According to r2SCAN+rVV10, a sheet of V2Cl2FBr3 (remark: doubtful: the cell and its end members may not have kept one structure) has a mixing enthalpy ΔH_mix with respect to V2Cl3Br3 and V2F3Br3 in the same 2D structure of -41.71 meV atom⁻¹.